rev-vdW-DF2 run on reaction Ni(EtCp)2* → Ni(cyclo[C(CHCH3)CHCHCHCH])(EtCp)* + H* on Ni/Si-terminated NiSi(010) (axes b < a < c) finished: C-H distance in the transition state (breaking bond) = 1.94 Å, magnitude of the transition state's imaginary frequency (rigid slab) = 121 cm-1, net Bader charge on the adsorbate in the transition state = -1.41 e, zero-point correction to the forward barrier = -0.17 eV
DFT-HSE06 run on nitrogen vacancy (V_N) in the vicinity of the Al2SiO5/GaN(0001) interface, interface 1 (Al2SiO5 on Ga-polar GaN(0001)), 1.5 Å into the GaN (remark: one site in one model; shallow levels aren't counted; the defect moves or rebonds away from this site; includes a wider rearrangement of the stack) finished: stable charge with the Fermi level at the VBM of GaN = 3 e, stable charge with the Fermi level at the CBM of GaN = -1 e